Calculated properties

[PBEsol on HSE06 geometries] beta-Si3N4 in P63/m, vacancy of Si next to interstitial O, charge -3, spin 1/2, about Cs symmetry: sum of N atomic spin populations = 0.44 electrons, sum of O atomic spin populations = 0.51 electrons, sum of Si atomic spin populations = 0.06 electrons